First-principles data

With DFT-r2SCAN, we obtain for MgTa4Ru5 in P4/mmm a DOS at EF with SOC of 0.60 per eV per atom and a SOC-corrected cohesive energy of 6.65 eV/atom.
With r2SCAN+rVV10, we obtain for Rb2Ra2O3 in C2/m a hole effective mass along the b axis of 1.3 m_e and a hole effective mass along the a axis of 2.0 m_e.
With r2SCAN+rVV10, we obtain for PH2F3 in Cmc21 an electron DOS mass mde of 2.8 m_e, an effective density of states in the conduction band at 300 K of 1.2e+20 cm^-3, an energy offset of the second conduction band from the first of 0.25 eV, an effective mass of holes of 2.9 m_e, a hole density-of-states effective mass of 2.8 m_e and an effective density of states for holes at T = 300 K of 1.1e+20 cm^-3.
Calculations on SrAu2(SO4)4 in C2/c with DFT-r2SCAN yield an elastic stiffness C44 of 15.8 GPa, an elastic stiffness C55 of 5.5 GPa, an elastic stiffness C66 of 20.3 GPa, an elastic stiffness C15 of 8.9 GPa, an elastic stiffness C25 of 5.6 GPa and an elastic stiffness C35 of 5.6 GPa.